* ScPd4ZnIn2 (Immm): r2SCAN D(E) averaged from about 0.4 eV below to about 0.4 eV above EF 0.343 states/eV per atom
* Zr2ScMg (No. 25): LDA D(E) averaged from about 0.4 eV below to about 0.4 eV above EF 1.148 states/eV per atom
* Al6Cu3LiNi2Y6 (No. 174): PBEsol D(E) averaged from about 0.4 eV below to about 0.4 eV above EF 0.754 states/eV per atom, excess enthalpy over a mechanical mixture of P-62m Y3NiCu2Al3 and P-62m Y3NiLi2Al3 1.198 meV per atom
* Zn2NiCo (No. 225): r2SCAN D(E) averaged from about 0.4 eV below to about 0.4 eV above EF 0.665 states/eV per atom
* SnGe3Si10 (No. 160): r2SCAN+SOC D(E) averaged from about 0.4 eV below to about 0.4 eV above EF 0.078 states/eV per atom
* CuFe2Ti2Zr (No. 107): N12 D(E) averaged from about 0.4 eV below to about 0.4 eV above EF 0.868 states/eV per atom
* BaAgAlGa2 (C2): PBEsol D(E) averaged from about 0.4 eV below to about 0.4 eV above EF 0.419 states/eV per atom
* GeSiCSn (No. 8), Ga_Si (site 3 of 3), 8.33% Ga doping: HSE06 D(E) averaged from about 0.4 eV below to about 0.4 eV above EF 0.064 states/eV per atom